First-principles data

With r²SCAN+rVV10, we obtain for Sb8Sr4Zn3 (I-42m) a bulk resistivity times mean free path along the axis where the product is largest of 170 ×10⁻¹⁶ Ω m². With r2SCAN meta-GGA, we obtain for Zr6AlSn (P-6m2) a bulk resistivity times mean free path along the axis where the product is largest of 38.3 ×10⁻¹⁶ Ω m². Calculations on Au3InSb (Cmcm) with r2SCAN meta-GGA yield a bulk resistivity times mean free path along the axis where the product is largest of 35.6 ×10⁻¹⁶ Ω m². Calculations on Mg3Pd (Cmcm) with r2SCAN meta-GGA yield a bulk resistivity times mean free path along the axis where the product is largest of 14.5 ×10⁻¹⁶ Ω m². Calculations on Ca2Ga5Al3 (P-4m2) with r2SCAN meta-GGA yield a bulk resistivity times mean free path along the axis where the product is largest of 76.2 ×10⁻¹⁶ Ω m². Calculations on Mn3S8Zr3 (R-3m) with r2SCAN meta-GGA yield a bulk resistivity times mean free path along the axis where the product is largest of 84.2 ×10⁻¹⁶ Ω m² and a charge-current spin polarization P_j of -16 %. With r2SCAN meta-GGA, we obtain for Ag3BSe4 (Pmn21) a bulk resistivity times mean free path along the axis where the product is largest of 33.1 ×10⁻¹⁶ Ω m². Calculations on Cr2Si6Ti (C222) with r2SCAN meta-GGA yield a bulk resistivity times mean free path along the axis where the product is largest of 36.3 ×10⁻¹⁶ Ω m² and a charge-current spin polarization P_j of -89 %. Calculations on C2DyNi (Amm2) with r2SCAN meta-GGA yield a bulk resistivity times mean free path along the axis where the product is largest of 58.4 ×10⁻¹⁶ Ω m². Calculations on PdRu2Zn9 (P4/mmm) with r2SCAN meta-GGA yield a bulk resistivity times mean free path along the axis where the product is largest of 15.8 ×10⁻¹⁶ Ω m². Calculations on In4La (Imma) with r2SCAN meta-GGA yield a bulk resistivity times mean free path along the axis where the product is largest of 23.8 ×10⁻¹⁶ Ω m². Calculations on Ba3O9Sb2Sn (P-3m1) with r2SCAN meta-GGA yield a bulk resistivity times mean free path along the axis where the product is largest of 57.1 ×10⁻¹⁶ Ω m². Calculations on NpSbTe (P4/nmm) with r²SCAN+rVV10 yield a bulk resistivity times mean free path along the axis where the product is largest of 192 ×10⁻¹⁶ Ω m². With r2SCAN meta-GGA, we obtain for AlCV3 (Pnma) a bulk resistivity times mean free path along the axis where the product is largest of 35.8 ×10⁻¹⁶ Ω m². With r2SCAN meta-GGA, we obtain for PdPtZnZr (I-4m2) a bulk resistivity times mean free path along the axis where the product is largest of 65.2 ×10⁻¹⁶ Ω m². With r2SCAN meta-GGA, we obtain for Au2Nb2Rh (Immm) a bulk resistivity times mean free path along the axis where the product is largest of 22.7 ×10⁻¹⁶ Ω m².